First-principles data

According to RPBE//r²SCAN+rVV10, the reaction Sc* + HCOOH(g) → Sc(HCOO)* + H* (on O) at a top Sc atom (originally bonded to 5 O) on Sc2O3 (bixbyite), (111) surface, no adsorbates (lateral cell area of 1.67 nm²) (remark: not checked against measurements; a state may be metastable) has a ΔE_rxn for the ligand-uptake step of -1.42 eV.